{"compound": "CF2O(ads) on Ir(111)", "method": "rev-vdW-DF2", "shortest O–Ir bond length between adsorbate and surface [Å]": 2.20, "shortest C–Ir bond length between adsorbate and surface [Å]": 2.07, "r(O–C) within the adsorbate [Å]": 1.40, "r(C–F) within the adsorbate [Å]": 1.37}